According to r²SCAN+rVV10 and r²SCAN, hexagonal CdSe (cadmium selenide) (space group P6₃mc, #186) (remark: signs depend on the cell's orientation) has a piezoelectric strain tensor component d15 of -11.2 pC/N, a piezoelectric strain tensor component d31 of -3.5 pC/N and a piezoelectric strain tensor component d33 of 6.8 pC/N.
According to r2SCAN, KSi2BO6 (space group P212121) (remark: signs depend on the cell's orientation) has a piezoelectric strain tensor component d14 of 2.2 pC/N, a piezoelectric strain tensor component d25 of 2.2 pC/N and a piezoelectric strain tensor component d36 of -1.7 pC/N.
According to r2SCAN, Ba2GeSi3O10 (space group P21) (remark: signs depend on the cell's orientation) has a piezoelectric strain tensor component d34 of -0.2 pC/N and a piezoelectric strain tensor component d36 of 0.0 pC/N.
According to r2SCAN, tetragonal Cu₂ZnHfS₄ (space group I-42m, #121) (remark: signs depend on the cell's orientation) has a piezoelectric strain tensor component d14 of 2.9 pC/N and a piezoelectric strain tensor component d36 of 3.8 pC/N.